{"formula": "diffusion of the Si vacancy along the coincidence interface of Si-terminated CoSi2(111) with Ta-terminated WC-type TaN(0001)", "case": "7:12 coincidence cell, rotation angle 10.9°, TaN strained by -2.2% and -2.2%", "xc": "RPBE", "remark": "the same calculation in r2SCAN missed its lab check; an idealized interface; may depend on the cell's width", "segregation energy of the defect from the CoSi₂ lattice interior (negative = trapped at the boundary) [eV]": -1.27}
{"formula": "diffusion of the interstitial O along the coincidence interface of Si-terminated CoSi2(111) with Si-terminated 3C-SiC(111)", "case": "matched at 9:13 surface cells, rotated by 13.9°, SiC strained by 1.5% and 1.5%", "xc": "PBEsol", "remark": "the same calculation in r2SCAN missed its lab check; an idealized interface; some host atoms leave their sites in the lowest form", "segregation energy of the defect from the CoSi₂ lattice interior (negative = trapped at the boundary) [eV]": -1.84}
{"formula": "diffusion of the pair of substitutional P and a vacancy on Si sites along the Σ5 (310)[001] symmetric tilt grain boundary in fluorite CoSi2", "xc": "RPBE", "remark": "not checked against measurements", "segregation energy of the defect from the CoSi₂ lattice interior (negative = trapped at the boundary) [eV]": -1.60}